Simulation summary

According to transition-state theory on r²SCAN+rVV10, one triplet O2 molecule in amorphous Y2Si2O7 (at one cell's bottleneck, centred 1.76 Å from the nearest atom of the undisturbed glass, closest contact O to O 2.29 Å) (remark: not checked against measurements; a learned potential made the glass; the search can miss sites where the gas takes an electron or reacts; what the saddle joins is unconfirmed; the top is approximate, as no saddle converged; uncertain by an order of magnitude or more; a real film may be far more permeable) has a log10 of the permeability in mol/(m s Pa) (that cell's, dilute gas, 25 °C) of -49.5, a log10 of the permeability in mol/(m s Pa) (that cell's, dilute gas, 200 °C) of -37.0, a log10 of the permeability in mol/(m s Pa) (that cell's, dilute gas, 400 °C) of -30.6 and a log10 of the permeability in mol/(m s Pa) (that cell's, dilute gas, 900 °C) of -24.1.

According to RPBE at r²SCAN's lattice, N incorporated on the O sublattice adjacent to N incorporated on the O sublattice (N_O–N_O) in bixbyite In2O3 [Ia-3] (C2 geometry, q = +2) has a bond length N-N (at the defect) of 1.298 Å.

At the PBEsol ΔSCF on r²SCAN+rVV10 geometries level, an O atom (bonded to C and Ti, and to Ti of the surface; one of 2 alike) of intact adsorbed Ti(OiPr)4 on pristine C54 TiSi2(001) (surface concentration Γ = 0.64 nm⁻²) (remark: not checked against measurements; the thin slab distorts; the surface is metastable, as it has a lower form) shows a core-level O 1s binding-energy shift (relative to O bonded to C and Ti in gaseous Ti(OiPr)4, after adding the adsorbate-free surface's work function) of -1.14 eV.

According to HSE06, Au incorporated on the Ge sublattice (Au_Ge) in rutile GeO2 [P42/mnm] (charge -1, spin 1, about D2h symmetry, nucleus: Ge with 6 O at 1.84 to 1.91 Å, 3.44 Å from the atom with the most spin, mean of 4 alike) (remark: the isotropic part lacks core polarization) has a principal ⁷³Ge hyperfine value (smallest in size) of -0.24 MHz, a principal ⁷³Ge hyperfine value (middle in size) of -0.33 MHz and a principal ⁷³Ge hyperfine value (largest in size) of -0.65 MHz.

According to HISS, interstitial O in HfO2 [Pca21] (net spin 1 μB at charge -1 and 0 μB at charge -2) (remark: one charge is never the lowest (negative U); such values missed their lab check) has a vertical emission energy if radiative (electron capture at charge -1) of 2.62 eV, a vertical photoionization energy (electron release from charge -2) of 6.29 eV, a vertical emission energy if radiative (hole capture at charge -2) of 0.68 eV and a vertical photoionization energy (hole release from charge -1) of 4.35 eV.

According to r²SCAN + harmonic transition-state theory, a Ge dangling bond (backed by two Ge and one O) near the interface of Al2O3 on Ge(001) (0.9 Å into the Ge from interface 1, the upper (001) face of Ge against Al2O3, total charge -1, reaction: Ge-H + H in a bond of the channel → bare Ge + H2) (remark: one path at one site in one model; only H's modes are counted; no tunnelling; not checked against measurements) has a kinetic isotope effect on the reverse rate, hydrogen over deuterium (at 125 °C) of 2.5 and a kinetic isotope effect on the reverse rate, hydrogen over deuterium (at 400 °C) of 2.2.

According to r²SCAN ΔSCF on r²SCAN+rVV10 geometries, an O atom (in C4H12NO3Si; bonded to O and Si; accepting an H bond from O) of the adsorbed product of the step O-SiH2(NEt2)* + O3 → O-SiH(NEt2)(OOOH)* (earlier: SiH2(NEt2)2 binds at O-H and loses NEt2 as HNEt2) on α-cristobalite SiO2(101) with 4.9 single silanols per nm² (coverage 0.61 per nm²) (remark: its lab check passed, but had no case like this; the product may have lower forms) has an initial-state part of the O 1s shift (relative to the substrate's own line) of 1.57 eV.

According to DD-PBE0 on HSE06 geometries, a H interstitial defect adjacent to Cl incorporated on the O sublattice (H_i–Cl_O) in monoclinic ZrO2 [P21/c] (charge +1, spin 1/2, on the O site with 3 Zr at a mean 2.09 Å, about C1 symmetry, nucleus: O with 1 H at 0.97 Å and 3 Zr at 2.21 to 2.27 Å, 2.27 Å from the atom with the most spin) (remark: this charge is never the stable one) has an isotropic ¹⁷O hyperfine coupling a of 1.70 MHz, an axial ¹⁷O hyperfine coupling b (A∥ = a + 2b) of -2.03 MHz, a quadrupole coupling eQVzz/h of ¹⁷O of -5.59 MHz and a net spin on the atom (in its Voronoi cell) of 0.022 electrons.

At the HSE06 on r²SCAN geometries level, an O atom (bonded to 3 Ga; 3.09 Å from the defect) at interstitial H (charge +1; as a hydroxyl; nearest metals Ga at 2.4 Å, Ga at 2.5 Å, Ga at 2.9 Å, Ga at 3.1 Å and Zn at 3.3 Å) in amorphous Ga-Zn mixed oxide with a molar Ga-to-Zn ratio of 5:1 (remark: such values missed their lab check; a learned potential made the glass) shows a quadrupole coupling C_Q of ¹⁷O of 6.42 MHz.

According to DD-r²SCAN, a Mo interstitial defect (Mo_i) in alpha-Al2O3 (total spin moment of 1 μB in the -1 charge state and 0 μB in the -2 charge state) (remark: one charge is never the lowest (negative U)) has a mass-weighted displacement ΔQ between the charge states (-1/-2) of 1.23 amu^½ Å and a largest displacement of an atom between the charge states (-1/-2) of 0.09 Å.

According to r²SCAN+rVV10, a free-standing (100) film of 6 cation layers cut from polar orthorhombic (Pca21) Hf0.5Zr0.5O2 (polar axis c, Hf and Zr in alternate planes, 1×2 cell, bare, doped with 1 Zn for Hf and 1 O vacancy per 51 Å² cell, dopants in the outermost cation layer at the face with the lower vacuum level before doping) (remark: not checked against measurements) has a mean change on doping in the bond vectors of cation layer 1 (counted from the face with the higher vacuum level before doping) of 0.01 Å, a mean change on doping in the bond vectors of cation layer 2 (counted from the face with the higher vacuum level before doping) of 0.01 Å, a mean change on doping in the bond vectors of cation layer 3 (counted from the face with the higher vacuum level before doping) of 0.02 Å, a mean change on doping in the bond vectors of cation layer 4 (counted from the face with the higher vacuum level before doping) of 0.09 Å, a mean change on doping in the bond vectors of cation layer 5 (counted from the face with the higher vacuum level before doping) of 0.25 Å and a mean change on doping in the bond vectors of cation layer 6 (counted from the face with the higher vacuum level before doping) of 0.61 Å.

At the PBEsol on r²SCAN+rVV10 geometries level, a substrate-free Hf0.5Zr0.5O2 film 6 cation layers thick, cut parallel to the (101) plane of the tetragonal P42/nmc crystal (indexed on a 3.6 × 3.6 × 5.2 Å cell, Hf and Zr in alternate planes, bare, 2 In for Hf and 1 O vacancy per 45 Å² cell, dopants in the second cation layer) (remark: not checked against measurements; the doped film is only metastable) shows a solution energy (taking up bixbyite In2O3 and giving off monoclinic HfO2) of 0.159 eV per In and a change on doping in the vacuum-level step (face near the dopants minus far face) of -0.88 eV.

According to r²SCAN+rVV10, the reaction Ga* + 3 F* + 3 CH3OH(g) → Ga(OCH3)3(g) + 3 HF(g) at the added Ga atom (originally bonded to 6 F) on GaF3(01-12) with a single extra GaF3 formula unit (2.01 nm² surface cell) (remark: this method missed its lab check on which materials etch) has an overall reaction energy per atom removed of 3.81 eV.

According to r2SCAN, an ordered alloy with Ga substituting for 1 of 16 Ge atoms in Ge [Fd-3m] (neutral Ge15Ga supercell, space group R3m, uniaxial tension along [111], all other stress components relaxed) has a volume change (at 1% tensile strain) of 0.5 %, a volume change (at 2.5% tensile strain) of 1.4 %, a volume change (at 5% tensile strain) of 3.1 %, a volume change (at 7.5% tensile strain) of 5.0 %, a volume change (at 10% tensile strain) of 7.0 % and a volume change (at 12.5% tensile strain) of 9.1 %.

According to LC-ωPBE-D3(BJ)/SMD//B3LYP-D4, the HF-mediated oxidation of the Si-Si linkage of cluster SiHF2-SiH3 (silicon model) by peracetic acid in H2O (1 mol dm⁻³ preassociated etchant, 3 further water molecules treated explicitly, oxidation in more than one elementary step) (remark: this method missed its lab check; the change with temperature is unreliable) has a log10 of the Eyring rate per bond in s⁻¹ (80 °C, 1 mol/L of preassociated etchant) of 0.9.

According to r2SCAN, O-vacancy-assisted migration of O-site S in zircon-type HfSiO4 (path: the lowest for long-range travel, charge 0) (remark: not checked against measurements) has a migration barrier of 4.00 eV, a migration volume (positive if pressure raises the barrier) of 3.9 Å³, a slope of the migration barrier with tensile biaxial strain in the (001) plane of -167 meV/%, a slope of the migration barrier with tensile strain under uniaxial stress along [100] (minimum over orientations) of -251 meV/% and a slope of the migration barrier with tensile strain under uniaxial stress along [100] (maximum over orientations) of 93 meV/%.

At the r²SCAN + T-matrix level, Al incorporated on the In sublattice (Al_In) in InP (charge state q = 0) (remark: not checked against measurements) shows a lowest resonant phonon-scattering frequency (sharp or broad, from the scattering phase shifts) of 3.1 THz.

At the HSE06 on r²SCAN geometries level, Si3Ge (P-4m2) with a substitutional Bi concentration of 3.8×10²⁰/cm³ (3.12% of Ge lattice sites) (ordered alloy, periodic dopants in charge state q = 0, undoped lattice parameters from r2SCAN, w/o SOC) (remark: not checked against measurements) shows a dopant scattering potential for electrons (rms matrix element times cell volume, between states 0.57 Å⁻¹ apart and 0.21 eV from the band edge) of 56 eV Å³.

At the harmonic transition-state theory on optB88-vdW//rev-vdW-DF2 level, the reaction TaCl5* → TaCl4* + Cl* on Al-terminated Al3Ta(110) precovered with 17.9 Ta per nm² (1.4 nm² cell) (remark: the same calculation in rev-vdW-DF2 missed its lab check on clean surfaces' barriers; an adsorbed state may be short-lived; it may split as it lands; may be too fast, as any rise to the separated fragments isn't counted; further bonds break past the saddle) shows a log10 of the forward rate constant in s⁻¹ (200 °C) of 12.3, a log10 of the forward rate constant in s⁻¹ (300 °C) of 12.4 and a log10 of the forward rate constant in s⁻¹ (400 °C) of 12.4.

At the RPBE on rescaled r²SCAN geometries level, an isolated [111] nanowire with a diameter of 1.26 nm, made of TiN [Fm-3m] (modeled as a periodic Ti48N48 cell of 96 atoms) shows a largest atomic magnetic moment of 0.24 μB, a lowest atomic magnetic moment (negative if opposed to the largest) of -0.03 μB and a net sum of the atomic magnetic moments (per 96-atom cell) of 3.24 μB.

According to PBEsol, a V monomer on Cu(110) (remark: the same calculation in r2SCAN+rVV10 missed its lab check on metal adatoms; the adatom is metastable, as it's lower once it enters or rearranges the surface) has an adsorption energy from the free atom (negative if bound) of -3.989 eV.

According to B3LYP-D4/C-PCM, the third transition state in the aqueous cleavage of the Si-Si bond of SiH2F-SiH3 (a cluster model of silicon) by F⁻ with NH4⁺ (3 further explicit waters, etchant at 1 mol/L, its parts already together, associative path; at this point: 2 H transfers) has a Si-Si distance (bond to the leaving group) of 4.261 Å and a magnitude of the imaginary frequency of 1208 cm-1.

At the r²SCAN+rVV10 level, the reaction Si-N + HBr → Si-Br + H-N of one molecule with one Si-N bond in amorphous Si28B24N54C8H10 cell representing SiBCN with 8 at.% H (at one 1.67 Å bond picked as typical, with the attacked Si bonded to 3 N and 1 C, and the leaving N to 3 Si at angles of 124° and 140° to the bond, at the transition state) (remark: the glass is a bond-switching model; other bonds change too; the attacked bond doesn't fully break) shows a Bader charge of the attacked Si of 2.93 e, a Bader charge of the leaving N of -2.22 e, a Bader charge of the molecule's Br of -0.36 e and a Bader charge of the transferred H of 0.18 e.

At the RPBE on rescaled rev-vdW-DF2 geometries level, a single Sc_Al defect 2.8 Å beneath the Al-terminated RuAl(100) surface (remark: the same calculation in rev-vdW-DF2 missed its lab check on pure metals) shows a substitution energy (Sc taken from solid Sc, Al returned to solid Al) of 0.33 eV and a segregation energy (from the like site 5.8 Å deep, negative if this site is favored) of -0.02 eV.

According to r²SCAN+rVV10 on r²SCAN geometries, decohesion at a (111) layer of interstitial boron atoms in Al [Fm-3m] (1 B per 4 primitive in-plane unit cells (planar density 3.63 × 10¹⁴ cm⁻²), electrically neutral cell, fracture plane between layers initially 2.30 Å apart) (remark: not checked against measurements) has a change in the rigid work of separation per B atom (from the pure crystal's) of 0.90 eV, a peak traction (in rigid separation, estimated at r2SCAN's peak opening) of 15.6 GPa and a relative change in the peak traction (from the pure crystal's, estimated at r2SCAN's peak opening) of 11.2 %.

At the r2SCAN level, 3C-SiC (F-43m) with Tl on 3.12% of the C sites (1.5×10²¹ cm⁻³) (periodic array of neutral dopants, at the undoped r2SCAN lattice, no spin-orbit coupling) (remark: not checked against measurements) shows a band velocity relative to the undoped band's (corrected for the array's band folding, valence band, at the level that one hole per dopant would reach) of 0.94, a spectral weight kept by the unfolded band (valence band, at the level that one hole per dopant would reach) of 68 %, a share of the band on Tl (valence band, at the level that one hole per dopant would reach) of 0.9 % and a share of the band on the replaced atom before doping (valence band, at the level that one hole per dopant would reach) of 2.3 %.

According to harmonic transition-state theory on r²SCAN+rVV10//rev-vdW-DF2, the reaction H2* → 2 H* on Si-terminated MnP-type RhSi(011) (axes b < a < c) precovered with 12.6 Si per nm² (surface cell area 1.58 nm²) (remark: the same calculation in rev-vdW-DF2 missed its lab check on clean surfaces' barriers; the search may have missed a lower arrangement of the layer) has a log10 of the forward rate constant in s⁻¹ (200 °C) of 3.5, a log10 of the forward rate constant in s⁻¹ (300 °C) of 4.4, a log10 of the forward rate constant in s⁻¹ (400 °C) of 5.1, a log10 of the backward rate constant in s⁻¹ (300 °C, per site at unit coverages) of 0.6 and a log10 of the reaction probability per collision from the gas (300 °C) of -6.5.

At the HISS level, an N dangling bond (backed by two Ga and one Al) with added F near the interface of SiO2 on the polar faces of Al0.25Ga0.75N (1.1 Å into the Al0.25Ga0.75N from interface 2, the N face, (000-1), of Al0.25Ga0.75N against SiO2) (remark: one site in one model; the site was built around H, so may be tight; a lower structure may be missing; not checked against measurements) shows a passivation reaction energy (negative if exothermic) exchanging atoms with F2 molecules (Fermi level at mid-gap of Al0.25Ga0.75N) of -1.30 eV and a passivation reaction energy (negative if exothermic) from HF, releasing 1/2 H2 (Fermi level at mid-gap of Al0.25Ga0.75N) of 1.74 eV.

At the LAK ΔSCF on r²SCAN geometries level, an In atom (with a share of the trapped electrons; neighbours O at 2.13, 2.19, 2.21 and 2.39 Å; nearest metal Ga at 2.86 Å; 1.9 Å from the defect) at an O vacancy (charge 0; the missing O was bonded to 2 In and 1 Ga; nearest metals Ga at 1.6 Å, In at 1.9 Å, In at 2.6 Å, Ga at 3.1 Å and In at 3.6 Å) in amorphous In-Ga mixed oxide with a molar In-to-Ga ratio of 2:1 (remark: not checked against measurements; a learned potential made the glass) shows a core-level In 3d binding-energy shift (relative to its element's mean in the defect-free film) of -0.14 eV.

According to r²SCAN+rVV10, Mg_1 on clean AlN(10-10) has a distance to the nearest N atom (at its lowest site) of 2.06 Å, a height above the clean surface's outermost atom (at its lowest site) of 1.81 Å, a Bader charge (at its lowest site) of 0.86 e and a magnitude of its Hirshfeld spin moment (at its lowest site) of 0.01 μB.

At the transition-state theory on r²SCAN+rVV10 with PBEsol's prefactor level, Hf_1 on W(211) (remark: this method missed its lab check on barriers; the program warned about an electronic state; the slab's magnetism may be an artefact) shows a rate per path of hopping in the second easiest direction (25 °C) of 1.4e-37 s⁻¹, a rate per path of hopping in the second easiest direction (100 °C) of 1.1e-27 s⁻¹, a rate per path of hopping in the second easiest direction (250 °C) of 2.3e-16 s⁻¹ and a rate per path of hopping in the second easiest direction (400 °C) of 4.3e-10 s⁻¹.

At the r2SCAN level, a C interstitial defect (C_i) in MoP [P-6m2] (additional low-lying site, C located 0.95 Å from the nearest unrelaxed P position and adjacent to 1 P and 3 Mo, host P relaxed away from the lattice sites) (remark: rough, from a coarse k-mesh) shows a relaxation volume of 13.3 Å³.